Crystal	Space group	System	Theory	Mean electron velocity over the first 50 nm of travel (E = 100 kV/cm, T = 600 K) [10⁷ cm/s]	Longitudinal electron mobility (∥ E, Monte Carlo, 600 K) [cm² V⁻¹ s⁻¹]
Mg3N2 (trimagnesium dinitride)	P6_3/mmc, #194	bands: hse06, direction: fastest, kelvin: 600, field: 100, length: 50	ensemble Monte Carlo (on r²SCAN's valleys corrected by HSE06)	1.13	140